{"formula": "amorphous Ta2O5 with 4.7 OH/nm²", "case": "reaction [C4H10O3P]* + Ru(tmm)(CO)3 → [C4H10O3P]Ru(tmm)(CO)2* + CO (Ru(tmm)(CO)3 = tricarbonyl(trimethylenemethane)ruthenium) at a full inhibitor layer of butylphosphonic acid (bound by BuPO3H2 + OH* → PC4H10O3* + H2O; 4.7 per nm²), lateral cell area 1.27 nm², under 10 Pa of gas", "xc": "transition-state theory on optB88-vdW//r²SCAN+rVV10", "remark": "not checked against measurements; one patch of a glass that a learned potential made; the separated products may be too high; the slab has a lower form; with estimated vibrations", "Arrhenius activation energy of desorption of the gaseous product (250 °C) [eV]": 0.15, "log10 of the rate constant of desorption of the gaseous product in s⁻¹ (250 °C)": 11.1}
{"formula": "amorphous SiO2 with 4.1 OH/nm²", "case": "reaction [C7H5O2]* + Ru(tmm)(CO)3 → [C7H5O2]Ru(tmm)(CO)2* + CO (Ru(tmm)(CO)3 = tricarbonyl(trimethylenemethane)ruthenium) at a full inhibitor layer of benzoic acid (bound by PhCOOH + OH* → C7H5O2* + H2O; 3.4 per nm²), less one molecule per cell,, lateral cell area 1.45 nm², under 10 Pa of gas", "xc": "transition-state theory on ωB97M-V//r²SCAN+rVV10", "remark": "not checked against measurements; one patch of a glass that a learned potential made; the slab has a lower form; with estimated vibrations", "Arrhenius activation energy of desorption of the gaseous product (250 °C) [eV]": 0.10, "log10 of the rate constant of desorption of the gaseous product in s⁻¹ (250 °C)": 12.0}